CsBaB3O6 (space group P321), B vacancy, site 6g at 0.2 0.58 0.71
functional: r2SCAN with HSE06 band edges
no. of unpaired e⁻ (charge +1): 0.00
no. of unpaired e⁻ (charge 0): 1
no. of unpaired e⁻ (charge -1): 0.00
no. of unpaired e⁻ (charge -2): 1
no. of unpaired e⁻ (charge -3): 0.00

K2(H6TeO6)(SeO4) (space group C2/c), (10-1) surface, ending in K over H, from the bulk band edges
functional: r2SCAN meta-GGA
ionisation energy: 6.45 eV

ideal β-cristobalite SiO2 (110), terminated by half a layer of O over SiO, from the bulk band edges
functional: HSE06 hybrid DFT
electron affinity: 4.13 eV
expt.: SiO2 (amorphous): electron affinity 0.9 eV (300 K, approximate)

Al16 Rh7 Ti6 (110) (space group Fm-3m, no. 225), terminated by Ti2Al2 over 2 Al
functional: r2SCAN meta-GGA
work function Φ: 4.36 eV

Al3 B4 Ho1 O12 (11-23) (space group R32, no. 155), terminated by O over 2 O, O and Ho, from the bulk band edges
functional: HSE06 hybrid DFT
remark: 4f levels left out
ionisation energy: 8.59 eV

Sc2ZrMoO8 (space group Cmmm), (010) surface, ending in 2 O over Sc2ZrMoO4, from the bulk band edges
functional: r2SCAN meta-GGA
ionisation energy: 7.13 eV

anti-Ruddlesden–Popper Ca4Bi2O, nitrogen atom occupying an oxygen lattice site
functional: r2SCAN+rVV10 with HSE06 band edges
E(-/0) - E_VBM: 0.01 eV
E_CBM - E(-/0): 1.42 eV

Al2 Ru3 Si3 (space group P-1, no. 2), vanadium atom occupying a ruthenium lattice site, on the 2i (0.04, 0.29, 0.42) site
functional: r2SCAN with HSE06 band edges
remark: further charges may be stable
0–0 transition energy for hole capture starting from charge state -3: 0.32 eV
Franck–Condon shift for hole capture at charge -3: 0.11 eV
free-to-bound emission peak (radiative hole capture, initial q = -3): 0.21 eV
emission FWHM at 300 K for hole capture in charge state -3: 0.18 eV